DFT results

tetragonal Ti₂Mo₂CN (I4̄m2, no. 119), (100) surface plane, 4.2 Å film by vdW-DF-C09 => theoretical energy gap 0.0 eV
rhombohedral ScTiBiAlO₆ (R3, no. 146) by DFT-PBE => theoretical energy gap 0.0 eV
ZrTiSi2 (P21/m) by DFT-PBE => theoretical energy gap 0.0 eV
YScAlN3 (P3m1), (11-20) surface, 6.4 Å film by DFT-HSE06 => theoretical energy gap 2.2 eV